Simulation summary

CrInScF6 (C2) was studied in SevenNet-l3i5 (machine-learned potential), where its bulk modulus K equals 27 GPa.
Au3Na2KC6 (C2/m) was studied in SOGGA, where its bulk modulus K equals 46 GPa.
Au2Rh2Sr4CN (I4/mmm) was studied in DFT-HSE06, where its bulk modulus K equals 68 GPa.
Within PET-MAD-S 1.6 (machine-learned potential), Sc6PtSe5 (C2/m) is found to have a bulk modulus K of 60 GPa.
VBa2S4 (I4/mmm) was studied in MACE-MPA-0 (machine-learned potential), where its bulk modulus K equals 58 GPa.
Within DFT-PBEsol, CuIr3Hf4 (I4/mmm) is found to have a bulk modulus K of 183 GPa.
Within DFT-PBEsol, Mo2V (C2/m) is found to have a bulk modulus K of 256 GPa.
La4PoTe3 (Pm-3m) was studied in DFT-PBEsol, where its bulk modulus K equals 60 GPa.